Computed values

compound & case & method & remark & average ionization potential of the two surfaces [eV] & electron affinity averaged over both surfaces [eV] & computed bandgap energy (counting any surface states) [eV] \\
\hline
freestanding HfO$_2$ membrane with (011) faces and 8 cation layers, derived from the monoclinic P21/c polymorph & both in-plane lattice parameters strained by -3%, bare faces & HSE06 on r²SCAN+rVV10 geometries & not checked against measurements; the k-mesh can miss a band edge & 8.07 & 2.30 & 5.77 \\